| crystal | symmetry | system | method | remark | result |
|---|---|---|---|---|---|
| Y3Rh3Ga8 | Immm | r2SCAN structure, axes a < b < c | PBEsol | - | (ρ₀λ)_a, constant mean free path 18.6 ×10⁻¹⁶ Ω m²; (ρ₀λ)_b, constant mean free path 16.9 ×10⁻¹⁶ Ω m²; resistivity–mean free path product for transport along c, constant-λ approximation 28.7 ×10⁻¹⁶ Ω m²; ρ·λ (constant-MFP model, with ρ taken as 3/Tr σ) 20.3 ×10⁻¹⁶ Ω m² |
| 2H-AlN | - | O atom occupying a N lattice site, charge 0, spin 1/2, about Cs symmetry, nucleus: N with 4 Al at 1.87 to 1.89 Å, 1.89 Å from the atom with the most spin, mean of 4 alike | HSE06 | this charge is never the stable one | smallest-magnitude principal value of the ¹⁴N hyperfine tensor 30.1 MHz; ¹⁴N principal hyperfine coupling constant (middle by magnitude) 30.3 MHz; principal ¹⁴N hyperfine coupling constant of largest magnitude 35.6 MHz; core-polarization correction to the ¹⁴N Fermi-contact hyperfine coupling -1.08 MHz |
| amorphous InGaZnO_x (In/Ga/Zn molar ratio 1/1/4) | - | Zn atom (bonded to 4 O; 2.84 Å from the defect) at an O vacancy (charge 0; the missing O was bonded to 1 Ga and 3 Zn; nearest metals Zn at 1.5 Å, Ga at 1.6 Å, Zn at 2.2 Å, Zn at 2.6 Å and Zn at 2.8 Å) | HSE06 on r2SCAN geometries | such values missed their lab check; a learned potential made the glass; includes a lasting rearrangement of the glass | ⁶⁷Zn quadrupolar coupling constant C_Q 53.4 MHz |
| cobalt silicide CoSi2 | Fm-3m | Na interstitial migration | RPBE on r2SCAN geometries | not checked against measurements | migration barrier in all three dimensions 2.17 eV; E_sol of Na at the highest saddle point (μ_Na = E_bulk) 5.26 eV |
| amorphous InGaZnO_x (In/Ga/Zn molar ratio 4/2/3) | - | O atom (bonded to 2 In and 1 Ga at 1.83 to 2.17 Å), pristine, quenched model 1 | r2SCAN | such values missed their lab check; a learned potential made the glass | ¹⁷O C_Q 4.57 MHz; η (EFG) 0.47 |
| the gas-phase reaction Al(triaz)3 → Al(triaz)2 + triaz | - | triaz: 1,3-diisopropyltriazenido | PBE0-D3(BJ) | - | d_reactant(Al-N), leaving ligand 1.994 Å; total bond order to the leaving ligand (Wiberg-Mayer analysis) 0.93; net Bader charge on the leaving group in the reactant -0.83 e; unrelaxed electronic dissociation energy 499 kJ mol⁻¹ |
| reaction Cu(acac)2* → Cu(acac)* + acac* on Al-terminated θ-CuAl2(001) precovered with 21.9 Cu per nm² | - | 1.83 nm² cell, acac: acetylacetonate | rev-vdW-DF2 | this method missed its lab check on clean surfaces' barriers; the surface itself rearranges; the layer rearranges into a lower form than its reference; an adsorbed state may be short-lived; it may split as it lands; the barrier may be far too high, as the path may not begin at the reactant's lowest pose; counts from the reactant's rearranged layer; the layer is metastable | reaction barrier measured from the adsorbed reactant 0.38 eV |
| L12 Ag3Mg | Pm-3m | - | r2SCAN + spin-orbit coupling | not checked against measurements | e-ph coupling constant 0.201; transport e-ph coupling strength λ_tr 0.212; Allen-Dynes logarithmic average phonon frequency 12.8 meV |
| amorphous oxide of In and Ga in the atomic ratio 3:1 | - | In atom (bonded to 5 O; 3.95 Å from the defect) at an O vacancy holding one H (charge +1; as H on metal; the missing O was bonded to 3 In; nearest metals In at 2.0 Å, In at 2.1 Å, In at 2.2 Å, In at 3.7 Å and In at 3.7 Å) | r2SCAN | such values missed their lab check, which had only other elements; a learned potential made the glass | ¹¹⁵In C_Q 178 MHz; η (EFG) 0.81 |
| gas-phase dissociative ionization e⁻ + Ta(NtBu)(NEtMe) → Ta(NEtMe)⁺ (rearranged) + NtBu + 2 e⁻ | - | - | B2GP-PLYP-D3(BJ)//ωB97X-D3(BJ) | not checked against measurements; a ground state's spin is unsure | thermodynamic threshold energy at 0 K 12.71 eV |
| PH3 on dehydrated amorphous SiO2 with strained, exposed Si and 1.4 free OH/nm² | - | adsorbed as the whole molecule, 0.69 per square nanometre | rev-vdW-DF2//r2SCAN+rVV10 | the same calculation in r2SCAN+rVV10 missed its lab check; one small patch, and a learned potential made the glass; the surface is metastable, as it has a lower form | adsorbate binding energy E_b (more negative = stronger binding) -0.61 eV |
| Fe_In-H complex near the amorphous Al2O3/bixbyite In2O3(001) interface | - | 3.7 Å deep in bixbyite-phase In2O3, relative to interface 1 | HSE06 | one site in one model; this method missed its lab check | Fermi-contact term A_iso for Fe-57, atom of highest spin density, q = 0 -28.1 MHz |